Simulation summary

We ran r2SCAN+rVV10 on the etch step (*O)3SiF + H(g) → (*O)2SiHF + *O• (H• breaking the Si-O back bond, from the Si side) on am-SiO2 with 4.1 F per nm² of surface (at a site where one Si atom starts bonded to F at 1.56, O at 1.61, O at 1.62, O at 1.63 Å, 1.45 nm² cell) (remark: one patch of a glass that a learned potential made; one site of one small amorphous model; the surface is metastable, as it has a lower form) and found that its Bader atomic charge of the reacting oxygen atom in the transition-state structure is -1.21 e, its Bader atomic charge of the reacting silicon atom in the transition-state structure is 3.27 e and its Bader atomic charge of the reacting hydrogen atom in the transition-state structure is -0.58 e.